Calculated properties

zinc-blende GaAs (F-43m), Ba on Ga's site
functional: DD-RSH-CAM
remark: spin-orbit coupling matters here, and is left out; this method missed its lab check
transition level above valence band (0/-1): 0.69 eV
transition level below conduction band (0/-1): 0.89 eV

AlN (wurtzite), Lu content 33.3% of cation sites, (0001) growth plane, -2% biaxial strain, disorder represented by a single quasi-random Al<sub>32</sub>Lu<sub>16</sub>N<sub>48</sub> supercell
functional: r2SCAN+rVV10
mean Born effective charge of Al (perpendicular to c): 2.62 e
mean Born effective charge of Al (along c): 2.73 e
mean Born effective charge of Lu (perpendicular to c): 2.88 e
mean Born effective charge of Lu (along c): 3.05 e
mean Born effective charge of N (perpendicular to c): -2.71 e
mean Born effective charge of N (along c): -2.84 e

extra Ga atom in borosilicate glass with four B to 15 Si, in the 0 charge state, mean over the most stable site of each cell
functional: HSE06 on r2SCAN geometries
remark: not checked against measurements; the glass is a bond-switching model
solution energy (against a free Ga atom): -0.18 eV

amorphous In-Ga-Zn-O (In:Ga:Zn = 2:3:1), In atom (bonded to 6 O; 3.67 Å from the defect) at interstitial H (charge -1; as a hydroxyl; nearest metals Ga at 2.5 Å, In at 2.5 Å, Ga at 2.6 Å, Ga at 3.0 Å and Ga at 3.0 Å)
functional: HSE06 on r2SCAN geometries
remark: such values missed their lab check, which had only other elements; a learned potential made the glass; it may ionize in a larger cell; metals trap two of the electrons, and in HSE06 such forms are almost never as stable as charge +1
quadrupole coupling C_Q of ¹¹⁵In: 325 MHz

MeSO3H adsorbed on bare β-Mo2N(001), associative (non-dissociative) adsorption at 0.69 nm⁻²
functional: rev-vdW-DF2
remark: the same calculation in r2SCAN+rVV10 missed its lab check; the surface is metastable, as it has a lower form; at best metastable, as a reacted form is lower in r2SCAN+rVV10
adsorption energy (negative if bound): -1.26 eV

h-BN-like bulk GaN (layers kept flat) with 12.5% of the cations replaced by Be and 4.17% of the N atoms removed for charge compensation, zero external stress, random alloy modelled by one Ga<sub>42</sub>Be<sub>6</sub>N<sub>46</sub> SQS
functional: r2SCAN+rVV10
mean Bader charge of Ga: 1.69 e
mean Bader charge of Be: 1.73 e
mean Bader charge of N: -1.77 e

hydroxylated (101) surface of α-cristobalite SiO<sub>2</sub> with 4.9 single silanol groups nm⁻², etch step (*CH2)(*O)2SiF + HF(g) + H2O(g) → (*O)2SiF2 + *CH3 + H2O(g) (HF breaking the Si-C back bond, with H2O as the proton's relay; CH2 in place of one of the site's O neighbours), surface area of 1.63 nm² per cell
functional: transition-state theory on rev-vdW-DF2//r2SCAN+rVV10
remark: r2SCAN+rVV10 missed its lab check on barriers
log10 of the rate constant of crossing the barrier in s⁻¹ (from the adsorbed state, 25 °C): -24.7
log10 of the rate constant of crossing the barrier in s⁻¹ (from the adsorbed state, 250 °C): -9.2
log10 of the rate constant of crossing the barrier in s⁻¹ (from the adsorbed state, 600 °C): -0.9

dissociation of gas-phase FeCl<sub>2</sub>(CO)<sub>3</sub>⁺ into FeCl(CO)<sub>3</sub>⁺ and Cl
functional: ωB97M-V//ωB97X-D3(BJ)
remark: not checked against measurements; a ground state's spin is unsure
dissociation energy at 0 K: 1.67 eV